Simulation summary

DFT (PBE) gives AlN5Sc4 (space group C2/m, #12) (under biaxial strain of +1.5% in the (010) plane) a unit cell dimension a of 10.56 angstrom, a b lattice parameter of 3.119 angstrom, a c-axis lattice parameter of 7.808 angstrom, a D_calc of 4.094 g/cm3, a mean NN distance of 2.202 angstrom and a minimum first-shell coordination distance d_min of Al of 2.153 angstrom.
DFT (PBE) gives CMoSiTa (space group R3m, #160) an E_f of -0.24 eV/atom.
LDA+U predicts that CrAlO2Cl2 (space group Pmm2) (+3% uniaxial strain along [010], other dimensions held) (remark: doubtful) has an electron band mass of 1.17 mₑ.
HSE06@PBE gives Ge3N8Si3 (space group P-6, #174) (under biaxial strain of +2% in the (0001) plane) a calculated band-gap energy of 3.95 eV.